First-principles data

Within r2SCANh, LuGa24Al7N32 in P1, #1 is found to have an E_form of -0.9 eV atom⁻¹.
TiHCl in R-3m, #166 was studied in r²SCAN, where its shear modulus G equals 15 GPa and its elastic modulus (E) equals 38 GPa.
Within r²SCAN, SrCu2Se2 in Pnma is found to have a magnetic moment per atom of 0.0 μB per atom.
Zr2Ge in I4/mcm, #140 was studied in r²SCAN, where its E_form equals -0.8 eV atom⁻¹.